La2TaNbO8 [No. 3], shear strain of +1.5% between the [100] and [010] directions
functional: G0W0+BSE
remark: doubtful
binding energy of the lowest direct exciton: 0.942 eV
refractive index at 589 nm with excitons: 2.171

SnH3Cl [No. 36]
functional: HSE06+BSE
binding energy of the lowest direct exciton: 1.104 eV
energy of the lowest bright exciton: 4.966 eV
refractive index at 589 nm with excitons: 1.899

HfAl2F8 [No. 12]
functional: G0W0+BSE
binding energy of the lowest direct exciton: 1.528 eV
energy of the lowest bright exciton: 5.135 eV
refractive index at 589 nm with excitons: 1.559

carbon diselenide [No. 64]
functional: HSE06+BSE
binding energy of the lowest direct exciton: 1.344 eV

SnS2O8 [No. 12]
functional: HSE06+BSE
binding energy of the lowest direct exciton: 1.455 eV
reflectance at 589 nm: 7.439 %
refractive index at 589 nm: 1.750

fcc argon [No. 225], pressure: 4.5 GPa
functional: HSE06+BSE
binding energy of the lowest direct exciton: 1.509 eV
energy of the lowest bright exciton: 9.420 eV
refractive index at 589 nm with excitons: 1.566
measured: Ar (solid, Fm-3m) at ambient pressure: exciton binding energy = 2.1 eV (single crystal, n=1 Frenkel exciton), refractive index = 1.29 (20 K)

LiAcFeH6 [P3m1]
functional: HSE06+BSE
binding energy of the lowest direct exciton: 0.656 eV

trilithium tantalate [No. 31], pressure: 2.5 GPa
functional: HSE06+BSE
binding energy of the lowest direct exciton: 1.125 eV
energy of the lowest bright exciton: 4.663 eV
refractive index at 589 nm with excitons: 1.952

Be2BO3H [No. 167], +3% (0001) biaxial strain, out-of-plane dimension fixed
functional: HSE06+BSE
binding energy of the lowest direct exciton: 1.398 eV
energy of the lowest bright exciton: 6.226 eV
refractive index at 589 nm with excitons: 1.666

XeF2 [I4/mmm], +1.5% uniaxial strain along [001], other dimensions held
functional: HSE06+BSE
binding energy of the lowest direct exciton: 3.550 eV
energy of the lowest bright exciton: 2.705 eV

GaNF [C2/m]
functional: HSE06+BSE
binding energy of the lowest direct exciton: 0.983 eV
energy of the lowest bright exciton: 3.153 eV
refractive index at 589 nm with excitons: 2.239

C2H8FN4O4P [No. 9], ε_[001] = -1%, uniaxial
functional: HSE06+BSE
binding energy of the lowest direct exciton: 3.015 eV
energy of the lowest bright exciton: 4.806 eV
refractive index at 589 nm with excitons: 1.696